DFT results

Al2GaN5Sc2 [R3m], keeping the In2GaAl2N5 lattice by PBEsol (remark: doubtful) => CBM effective mass 0.26 mₑ
CdS4SeZn4 [R3m], [1-100], [0001] shear strain component = +4.5% by PBEsol => CBM effective mass 0.11 mₑ
Al3InN4 [Pm-3m], uniaxial strain ε = -2% along [110] by SCAN => CBM effective mass 0.36 mₑ
Li2ScAsS4 [C2/m] by PBE (remark: doubtful) => CBM effective mass 0.99 mₑ
CuInW2O8 [P2], +1% uniaxial strain along [001] by PBEsol (remark: doubtful) => CBM effective mass 2.02 mₑ
CN4Si2 [P21/m] by PBEsol (remark: doubtful) => CBM effective mass 0.70 mₑ
I6Li2PbSn [P4/m] by PBE => CBM effective mass 0.14 mₑ
Na2NbO6Sb [R-3] by PBE => CBM effective mass 0.47 mₑ
MgO6Sn3Zn2 [P3m1] by PBE (remark: doubtful) => CBM effective mass 0.68 mₑ
AlAs3BGa [P3m1] by r2SCAN => CBM effective mass 0.12 mₑ
BaO6PbZr2 [Amm2] by LDA => CBM effective mass 0.63 mₑ
Li2NbO6Ta [R-3], +1.6% isotropic strain within the (0001) plane by PBE => CBM effective mass 0.61 mₑ
AsB2Ga2N3 [Pmm2], at 4 GPa by rVV10 => CBM effective mass 0.21 mₑ
BiLi3Te3 [R3c] by LDA => CBM effective mass 0.36 mₑ
alpha-tellurium(IV) oxide by PBEsol => CBM effective mass 0.88 mₑ
Ge4S2SeTe [Pm], -1% isotropic strain within the (001) plane by LDA (remark: doubtful) => CBM effective mass 0.26 mₑ
theta-aluminum(III) oxide [C2/m], +1.5% isotropic strain within the (001) plane by PBE => CBM effective mass 0.36 mₑ
ScInN2 [P4/mmm] by PBE => CBM effective mass 0.12 mₑ
LiNaS2 [P63/mmc], +0.75% isotropic strain within the (0001) plane by PBE => CBM effective mass 0.39 mₑ
Ba2TiOF6 [Cc], -3% uniaxial strain along [010] by PBEsol (remark: doubtful) => CBM effective mass 5.88 mₑ
Al3In2N8Sc3 [Pm], keeping the In2Ga3Al3N8 lattice by PBEsol => CBM effective mass 0.33 mₑ
BaBrI2K [P4/mmm] by PBEsol => CBM effective mass 0.43 mₑ
lutetium orthoniobate (LuNbO4) [P-4m2] by mBJ (remark: doubtful) => CBM effective mass 0.89 mₑ
CsCuF2 [R-3m] by PBEsol+U => CBM effective mass 0.43 mₑ